Computed values

amorphous SiO$_2$ surface with OH at an areal density of 4.1 nm⁻², Ru atom (bonded to 3 O of the surface) of the adsorbed product of the step O-H* + O-Ru(EtCp)* → (O)2Ru* + EtCpH (earlier: Ru(EtCp)(dmpd) binds at O-H and loses dmpd as Hdmpd; dmpd = 2,4-dimethylpentadienyl), surface concentration Γ = 0.69 nm⁻²; r2SCAN on r2SCAN+rVV10 geometries (remark: one small patch, and a learned potential made the glass; the surface is metastable, as it has a lower form; the product may have lower forms); Ru Bader charge (ground state) 1.13 e; ground-state μ$_{spin}$(Ru) 3.24 μB